DFT results

formula & space group & case & theory & result \\
\hline
InSiS$_{3}$ & P$\bar{3}$1m & -0.5% biaxial strain in the (0001) plane & PET-MAD-S 1.6+D3(BJ) (machine-learned potential) & volume 21 Å³ per atom \\
Li$_{2}$GaAlSe$_{2}$S$_{2}$ & C2 & - & DFT (PBEsol) & bulk modulus 46 GPa \\
Pb$_{3}$ZnSeTe$_{3}$ & Cm & on the lattice of Cd3ZnSeTe3 & DFT (PBEsol) & lowest optical phonon at the zone centre (negative if imaginary) 25.09 cm⁻¹ \\
Al$_{3}$P$_{2}$As & Imm2 & - & DD-r2SCANH & theoretical smallest direct gap 2.498 eV \\
Sc3PtGa5 & P-62m & - & DFT (PBEsol) & volume 17 Å³ per atom \\
RbMoSeO$_{6}$ & P312 & +1% uniaxial strain along [11-20] & PBEsol+DMFT & largest lasting moment of a d shell in the paramagnet 0.216 μB; largest instantaneous moment of a d shell 1.581 μB; mass enhancement of the quasiparticles 1.223 \\
InAlO$_{3}$ & R3c & - & PET-OMat-S (machine-learned potential) & bulk modulus 168 GPa \\
InAlPAs & Pmm2 & -1.5% uniaxial strain along [001] & hybrid DFT (HSE06) & theoretical smallest direct gap 1.671 eV; energy relative to the unstrained cell 1.143 meV/atom; uniaxial stress, positive in tension -0.990 GPa \\